OH-terminated α-cristobalite SiO<sub>2</sub>(101) with 4.9 single Si-OH groups per nm², band of the antisymmetric N-H stretch of NH2 bonded to Hf (one mode per cell) at the reacting site after the step O-HfI3* + NH3 → O-HfI2(NH2)* + HI (earlier: HfI4 binds at O-H and loses I as HI), cell area 1.6 nm²; r2SCAN+rVV10 (remark: the product may have lower forms); mean length of the stretching bonds: 1.015 Å; Cartesian force constant between the bond's two atoms (along the bond): 41.1 eV/Å²
β-Si3N4(0001) with 6.0 NH2 and 6.0 NH per nm², band of the Si-N stretch of NH bonded to Hf and Si (one mode per cell) at the reacting site after the step N-H* + Hf(MeCp)2Me(OMe) → N-Hf(MeCp)2(OMe)* + CH4, 1.5 nm² cell; r2SCAN+rVV10 (remark: the product may have lower forms); mean length of the stretching bonds: 1.722 Å; Cartesian force constant between the bond's two atoms (along the bond): 17.7 eV/Å²; share of the named motion in the band: 50 %